1. UCa<sub>3</sub>As<sub>4</sub> (space group #139): r2SCAN+rVV10 total magnetic moment per atom 0.00 μB per atom
2. Au<sub>2</sub>Ca<sub>2</sub>SiAs (space group #187): r2SCAN+rVV10 V/N 21.9 Å^3/atom